First-principles data

With r2SCAN shifted to the HSE06 gap, we obtain for Bi2LaLi3 (P-3m1, #164) an index of refraction at 589 nm for light polarized perpendicular to the c-axis of 4.14 and a refractive index n_c at 589 nm of 3.70. Calculations on BeCdS2 (Pna21, #33) with r2SCAN shifted to the HSE06 gap yield an a-axis refractive index at 589 nm of 2.34, a n (E ∥ b, λ = 589 nm) of 2.40 and a refractive index n_c at 589 nm of 2.39. Calculations on Li2Na2O4Rh (C2/m, #12) with r2SCAN shifted to the HSE06 gap yield an index of refraction at 37° to the b-axis for a wavelength of 589 nm of 1.94, a refractive index at 589 nm for light polarized at 29° to a of 1.95 and an index of refraction at 59° to the b-axis for a wavelength of 589 nm of 2.33. With r2SCAN+rVV10 shifted to the HSE06 gap, we obtain for AgCuIn2Te4 (I-4, #82) an index of refraction at 589 nm for light polarized perpendicular to the c-axis of 3.87 and a refractive index n_c at 589 nm of 3.77. With r2SCAN shifted to the HSE06 gap, we obtain for Li2SbAsS4 (Imma) an a-axis refractive index at 589 nm of 4.34, a n (E ∥ b, λ = 589 nm) of 4.24 and a refractive index n_c at 589 nm of 4.29. Calculations on CuNpF6 (P-1) with r2SCAN shifted to the HSE06 gap yield a refractive index at 589 nm for light polarized at 46° to a of 1.57, an index of refraction at 17° to the b-axis for a wavelength of 589 nm of 1.64 and a refractive index n for 589 nm light polarised at 11° to the c axis of 1.66. Calculations on LuS2Tl (P63/mmc, #194) with r2SCAN+rVV10 shifted to the HSE06 gap yield an index of refraction at 589 nm for light polarized perpendicular to the c-axis of 2.78 and a refractive index n_c at 589 nm of 2.88. Calculations on BiCa2InO6 (P21/c, #14) with r2SCAN shifted to the HSE06 gap yield a refractive index at 589 nm for light polarized at 26° to a of 2.22, a n (E ∥ b, λ = 589 nm) of 2.23 and a refractive index n for 589 nm light polarised at 61° to the c axis of 2.23. Calculations on KBi(C2O4)2·5H2O (Fdd2, #43) with r2SCAN+rVV10 shifted to the HSE06 gap yield an a-axis refractive index at 589 nm of 1.65, a n (E ∥ b, λ = 589 nm) of 1.69 and a refractive index n_c at 589 nm of 1.66. Calculations on La3GaO6 (Cmc21) with r2SCAN shifted to the HSE06 gap yield an a-axis refractive index at 589 nm of 1.97, a n (E ∥ b, λ = 589 nm) of 1.97 and a refractive index n_c at 589 nm of 1.99. Calculations on SnGeS2 (Pm) with r2SCAN+rVV10 shifted to the HSE06 gap yield a refractive index at 589 nm for light polarized at 3° to a of 3.76, a refractive index (589 nm, nearly ⊥ ab plane) of 4.22 and a n (E ∥ b, λ = 589 nm) of 4.85. Calculations on Cl5K2PbRb (Immm, #71) with r2SCAN+rVV10 shifted to the HSE06 gap yield an a-axis refractive index at 589 nm of 1.80, a n (E ∥ b, λ = 589 nm) of 1.70 and a refractive index n_c at 589 nm of 1.73.